{"compound": "amorphous Zn2SiO4", "system": "reaction Zn-O + H2O → Zn-OH + H-O of one molecule with one Zn-O bond, at one 1.9 Å bond picked as typical, with the attacked Zn bonded to 4 O, and the leaving O to 1 Si and 2 Zn at angles of 113° and 119° to the bond", "method": "transition-state theory on r2SCAN+rVV10", "remark": "not checked against measurements; a learned potential made the glass; other bonds change too; the search is unsure in glasses with a metal; rough, as the saddle's unstable mode wasn't resolved; the attacked bond doesn't fully break; includes a lasting rearrangement of the glass; a higher saddle may lie on the way; no tunnelling or back reaction", "log10 per-bond rate (s⁻¹, equilibrated with 1 bar of gas, 400 °C)": -4.3, "log10 per-bond rate (s⁻¹, equilibrated with 1 bar of gas, 900 °C)": -0.3}
{"compound": "a-Si4O5N2", "system": "reaction Si-N + NH3 → Si-NH2 + H-N of one molecule with one Si-N bond, at one Si–N bond (1.81 Å) chosen for its low-lying transition state, where the attacked Si has 2 O and 2 N neighbors and the leaving N has 3 Si, at 86° and 150° to the bond", "method": "transition-state theory on r2SCAN+rVV10", "remark": "not checked against measurements; a learned potential made the glass; other bonds change too; no tunnelling or back reaction", "log10 per-bond rate (s⁻¹, equilibrated with 1 bar of gas, 400 °C)": 2.9, "log10 per-bond rate (s⁻¹, equilibrated with 1 bar of gas, 900 °C)": 3.8}
{"compound": "a-Hf2Si2O5N2", "system": "reaction Hf-O + H2O → Hf-OH + H-O of one molecule with one Hf-O bond, one representative reaction site, r(Hf–O) = 2.11 Å, first shell of attacked Hf: 4 O + 2 N, of leaving O: 1 Si + 2 Hf, at 97° and 100° from the O–Hf bond", "method": "transition-state theory on r2SCAN+rVV10", "remark": "not checked against measurements; a learned potential made the glass; other bonds change too; may be several orders of magnitude too high; the search is unsure in glasses with a metal; rough, as the saddle's unstable mode wasn't resolved; the attacked bond doesn't fully break; a higher saddle may lie on the way; no tunnelling or back reaction", "log10 per-bond rate (s⁻¹, equilibrated with 1 bar of gas, 25 °C)": -16.9}
{"compound": "amorphous hydrogenated silicon with 10 at.% hydrogen content (simulated as H12Si108)", "system": "reaction Si-Si + HF → Si-F + H-Si of one molecule with one Si-Si bond, for one 2.37 Å bond taken as typical, between an attacked Si with 4 Si nearest neighbours and a leaving Si with 4, at 90°, 96° and 116° to the bond", "method": "transition-state theory on r2SCAN+rVV10", "remark": "not checked against measurements; a learned potential made the glass; some cells of the glass have a lower form; the highest of 2 saddles; no tunnelling or back reaction", "log10 per-bond rate (s⁻¹, equilibrated with 1 bar of gas, 400 °C)": -2.9, "log10 per-bond rate (s⁻¹, equilibrated with 1 bar of gas, 900 °C)": 1.1}